V-substituted 4H-SiC (P63mc, 2.78% of C atoms replaced, dopant density 1.3×10²¹ cm⁻³), periodic array of neutral dopants, hexagonal site beside 4 Si, at the undoped r2SCAN lattice, site symmetry m, no SOC / HSE06 on r2SCAN geometries (remark: not checked against measurements; another form is close in energy, and other methods may prefer it) / mean energy of the second-lowest majority-spin V d level in the conduction band relative to the VBM: 4.91 eV / lowest energy of the second-lowest majority-spin V d-like level lying in the conduction band, measured from the valence-band maximum: 4.76 eV / second-lowest majority-spin V d CB-level top, E − E_VBM: 5.13 eV / fractional occupancy of the second-lowest V d-derived level in the conduction band, majority spin: 0.0 % / share on V of the second-lowest majority-spin V d level in the conduction band: 37 %